Simulation summary

orthorhombic ordered LaP0.25Sb0.25As0.5 (space group Cmmm)
functional: TM
density of states within about 0.2 eV of the Fermi level: 0.105 states/eV per atom

tetragonal Zr2AuAl (space group I4/mmm)
functional: HSE
density of states within about 0.2 eV of the Fermi level: 0.695 states/eV per atom
mean Fermi velocity: 5.627 10⁵ m/s

MnFeZrGe2 (space group I-4m2), at 6 GPa
functional: GGA-PBEsol
density of states within about 0.2 eV of the Fermi level: 0.642 states/eV per atom
spin polarisation near the Fermi level: -33.06 %
largest spin moment on one atom: 2.180 μB

cubic Ba2LaCoO6 (space group Fm-3m)
functional: vdW-DF-cx
density of states within about 0.2 eV of the Fermi level: 0.543 states/eV per atom
spin polarisation near the Fermi level: -99.00 %
largest spin moment on one atom: 1.295 μB